Calculations on the initial uptake of bis(ethylcyclopentadienyl)ruthenium after the inhibitor (dimethylamino)dimethyl(3,3,3-trifluoropropyl)silane (100 Pa; a layer with a one-molecule gap in each cell wherever it stays, which leaves SiOCH with none) on bare Cu(111) versus methylated amorphous SiO2 (a model of SiOCH), with 2.8 Si-CH3 and 1.4 OH per nm² (precursor at 10 Pa) with transition-state theory on optB88-vdW//r²SCAN+rVV10 (no better than guessing on published processes) (remark: r2SCAN+rVV10 missed its lab check on sticking probabilities; first steps on ideal surfaces, not a film's selectivity; one patch of a glass that a learned potential made; the limits are for a further step that takes 1 s or no time; the slab may have a lower form; this approach missed its lab check on selectivity; uptake on Cu(111) may be too high; uptake on SiOCH may be too high) yield a lower limit of log10 of the uptake rate on Cu(111) over that on SiOCH (150 °C) of 9.4, a lower limit of log10 of the uptake rate on Cu(111) over that on SiOCH (250 °C) of 9.8, a lower limit of log10 of the uptake rate on Cu(111) over that on SiOCH (350 °C) of 7.6, a upper limit of log10 of the uptake rate on Cu(111) over that on SiOCH (150 °C) of 18.1, a upper limit of log10 of the uptake rate on Cu(111) over that on SiOCH (250 °C) of 13.2 and a upper limit of log10 of the uptake rate on Cu(111) over that on SiOCH (350 °C) of 10.4.